DFT results

Q: What does OFR2 give for monoclinic ordered YMo0.5W0.5O4 (C2, no. 5) (remark: doubtful: it includes the strain energy of another functional's geometry)?
A: The mixing energy relative to YWO4 and YMoO4 in the C2/c structure is -15.22 meV per atom.